Computed values

1. Cd4ZnSe5 (R-3m): BEEF-vdW (remark: doubtful: it includes the strain energy of another functional's geometry) energy of formation -0.45 eV/atom
2. tetragonal Hf5MoIr4 (P4/mmm, no. 123): vdW-DF-cx energy of formation -0.79 eV/atom
3. ZrVSi (P-62m): DFT (PBEsol) energy of formation -0.71 eV/atom
4. tetragonal Li4Ag (I4/m, no. 87): SOGGA energy of formation -0.08 eV/atom
5. tetragonal BeMg3Te4 (P-4m2, no. 115): SevenNet-0 (machine-learned potential) energy of formation -0.75 eV/atom
6. TiCoCu (I4mm): MACE-MPA-0 (machine-learned potential) energy of formation -0.24 eV/atom
7. Nb6MoCu5 (Immm): MACE-MPA-0 (machine-learned potential) (remark: doubtful: it relaxed to a cell whose proportions differ from the given one's by over 8%) energy of formation 0.12 eV/atom
8. rhombohedral K2FeSe2O6 (R-3m, no. 166): OFR2 (remark: doubtful: it includes the strain energy of another functional's geometry) energy of formation -1.26 eV/atom
9. rhombohedral CoCu6 (R-3m, no. 166): DFT (PBEsol) energy of formation 0.04 eV/atom
10. Pb3SnCd2Te6 (P-3m1): r2SCAN meta-GGA energy of formation -0.43 eV/atom
11. SnGeSSe (P21/m): SCAN (remark: doubtful: it includes the strain energy of another functional's geometry) energy of formation -0.33 eV/atom
12. tetragonal TiSnO4 (I-4m2, no. 119): RPA@r2SCAN energy of formation -2.47 eV/atom
13. orthorhombic InGa5P6 (Pmm2, no. 25): DFT-LDA (remark: doubtful: it includes the strain energy of another functional's geometry) energy of formation -0.35 eV/atom
14. orthorhombic gold(I) oxide (Imma, no. 74): SevenNet-l3i5 (machine-learned potential) (remark: doubtful: it relaxed to a cell whose proportions differ from the given one's by over 8%) energy of formation 0.24 eV/atom
15. hexagonal TiNi3Ge2 (P63/mmc, no. 194): TM (remark: doubtful: it includes the strain energy of another functional's geometry) energy of formation -0.54 eV/atom
16. monoclinic NaSbSe2 (C2/c, no. 15): MACE-MPA-0 (machine-learned potential) energy of formation -0.66 eV/atom